crystal & symmetry & case & method & remark & result \\
\hline
corundum (Al2O3) & - & Mg_Al–Mg_Al complex, charge -1, spin 1/2, about C1 symmetry, nucleus: O with 3 Al at 1.84 to 1.92 Å and 1 Mg at 2.13 Å, 2.55 Å from the atom with the most spin & hybrid DFT (HSE06) & - & isotropic ¹⁷O HFCC -7.90 MHz; anisotropic ¹⁷O hyperfine coupling constant b (A∥ = a + 2b) -8.85 MHz; quadrupolar coupling constant χ of oxygen-17 3.39 MHz; EFG asymmetry parameter η 0.11; integrated spin magnetization in the atom's Voronoi volume 0.048 electrons; l = 0 projected spin population in the atom's PAW sphere 0.001 electrons \\
m-HfO2 & - & Va_O–Sc_Hf complex, charge +2, spin 1/2, on the O site with 3 Hf at a mean 2.08 Å, about C1 symmetry, nucleus: O with 2 Hf at 2.04 to 2.16 Å and 1 Sc at 2.10 Å, 2.53 Å from the atom with the most spin & DD-PBE0 on HSE06 geometries & - & isotropic ¹⁷O HFCC -20.2 MHz; anisotropic ¹⁷O hyperfine coupling constant b (A∥ = a + 2b) -19.3 MHz; quadrupolar coupling constant χ of oxygen-17 1.86 MHz; integrated spin magnetization in the atom's Voronoi volume 0.114 electrons \\
monoclinic ZrO2 & P21/c & Hf on Zr's site next to Mg on Zr's site, charge -1, spin 1/2, about C1 symmetry, nucleus: O with 3 Zr at 2.03 to 2.18 Å, 2.87 Å from the atom with the most spin & DD-PBE0 on HSE06 geometries & this charge is never the stable one & isotropic ¹⁷O HFCC -4.69 MHz; anisotropic ¹⁷O hyperfine coupling constant b (A∥ = a + 2b) -5.67 MHz; quadrupolar coupling constant χ of oxygen-17 -0.98 MHz; integrated spin magnetization in the atom's Voronoi volume 0.032 electrons \\
α-quartz SiO2 & - & Na_i–Ga_Si complex, charge +1, spin 1/2, about C1 symmetry, nucleus: O with 1 Si at 1.70 Å and 1 Ga at 1.97 Å, with the most spin & DD-PBE0 on HSE06 geometries & HSE06, which gave the structure, may spread the hole too far & isotropic ¹⁷O HFCC -64.7 MHz; anisotropic ¹⁷O hyperfine coupling constant b (A∥ = a + 2b) -136 MHz; quadrupolar coupling constant χ of oxygen-17 -14.7 MHz; integrated spin magnetization in the atom's Voronoi volume 0.911 electrons \\
HfZrO4 & Pc & Mg_Hf–F_O complex, polar orthorhombic phase, Hf and Zr in alternate (001) planes, charge 0, spin 1/2, on the O site with 1 Hf and 2 Zr at a mean 2.11 Å, about C1 symmetry, nucleus: O with 2 Zr at 2.05 to 2.15 Å and 1 Hf at 2.13 Å, 2.78 Å from the atom with the most spin & hybrid DFT (HSE06) & this charge is never the stable one & isotropic ¹⁷O HFCC -5.33 MHz; anisotropic ¹⁷O hyperfine coupling constant b (A∥ = a + 2b) -3.96 MHz; quadrupolar coupling constant χ of oxygen-17 2.19 MHz; EFG asymmetry parameter η 0.70; integrated spin magnetization in the atom's Voronoi volume 0.020 electrons; l = 0 projected spin population in the atom's PAW sphere 0.001 electrons \\
β-Ga2O3 & C2/m & Sr_Ga defect, charge +2, spin 3/2, on the Ga site with 6 O at a mean 2.00 Å, about Cs symmetry, nucleus: O with 2 Ga at 1.88 to 2.04 Å and 1 Sr at 2.39 Å, with the most spin, mean of 2 alike & hybrid DFT (HSE06) & a lower, rearranged state exists; a state with opposed spins is lower; the ground state is unsure & isotropic ¹⁷O HFCC -31.3 MHz; anisotropic ¹⁷O hyperfine coupling constant b (A∥ = a + 2b) -30.1 MHz; quadrupolar coupling constant χ of oxygen-17 -9.06 MHz; EFG asymmetry parameter η 0.87; integrated spin magnetization in the atom's Voronoi volume 0.585 electrons; l = 0 projected spin population in the atom's PAW sphere 0.016 electrons \\